Computed values

GaNiTa (F-43m, cubic), +1% biaxial strain in the (001) plane / TPSS / volume 15.6 Å³/atom
Ga2CuAgO4 (P-6m2, hexagonal), at 3 GPa / MACE-MPA-0 (machine-learned potential) (remark: without LO-TO splitting) / highest zone-center phonon 678 cm-1
Au2CrO2 (P-3m1), +1% biaxial strain in the (0001) plane / WC (remark: doubtful) / density of states within about 0.2 eV of the Fermi level 0.457 states/eV per atom
Ag3NbS2Te2 (C2) / PET-OMat-S (machine-learned potential) (remark: without LO-TO splitting) / highest zone-center phonon 385 cm-1